HSE12 predicts that Sc3Pt2Ga3 in P-62m has a density of states within about 0.2 eV of the Fermi level of 0.409 states/eV per atom.
DFT (PBEsol) gives NbPd2Al3 in P4/mmm, No. 123 a density of states within about 0.2 eV of the Fermi level of 0.334 states/eV per atom, a shear modulus (Hill average) of 59.61 GPa, a Young's modulus (Hill average) of 159.6 GPa, an elastic constant C11 of 247.4 GPa, an elastic constant C12 of 103.4 GPa and an elastic constant C13 of 150.6 GPa.
vdW-DF-cx gives FePt4Pd4 in I4/mmm, No. 139 a density of states within about 0.2 eV of the Fermi level of 1.083 states/eV per atom, a spin polarisation near the Fermi level of -9.26 % and a largest spin moment on one atom of 3.239 μB.
SCAN+rVV10 predicts that the (101) face of BaSc2As2 in I4/mmm, No. 139 (slab thickness = 4.2 Å) has a density of states within about 0.2 eV of the Fermi level of 1.444 states/eV per atom.
r²SCAN+SOC predicts that the (100) face of LaIr2B2C in I4/mmm, No. 139 (slab thickness = 5.8 Å) has a density of states within about 0.2 eV of the Fermi level of 0.425 states/eV per atom.
PBEsol+SOC gives a nanosheet of Zr3VS8 in R-3m, No. 166 (thickness of 2 layers) a density of states within about 0.2 eV of the Fermi level of 0.386 states/eV per atom, a largest spin moment on one atom of 1.008 μB and a largest orbital moment on one atom, in size of 0.026 μB.
DFT (PBEsol) predicts that the (10-10) face of Sc2HfB6 in P6/mmm, No. 191 (slab thickness = 14.1 Å) has a density of states within about 0.2 eV of the Fermi level of 0.291 states/eV per atom.
DFT (PBEsol) gives the (110) face of Ag2In3Bi in Fmm2, No. 42 (slab thickness = 7.4 Å) a density of states within about 0.2 eV of the Fermi level of 0.398 states/eV per atom.
optB88-vdW predicts that GaSn2Sb in I-42d has a density of states within about 0.2 eV of the Fermi level of 0.042 states/eV per atom.
r²SCAN-L predicts that the (11-20) face of Ni2CuAl4 in R-3m, No. 166 (slab thickness = 10.1 Å) has a density of states within about 0.2 eV of the Fermi level of 0.372 states/eV per atom.
MGGAC predicts that K2IrCl2Br4 in C2/m, No. 12 has a density of states within about 0.2 eV of the Fermi level of 0.453 states/eV per atom, a spin polarisation near the Fermi level of -98.98 % and a largest spin moment on one atom of 0.624 μB.
HISS gives the (110) face of Ag4Zn5Al in P4/mmm, No. 123 (slab thickness = 7.9 Å) a density of states within about 0.2 eV of the Fermi level of 0.251 states/eV per atom.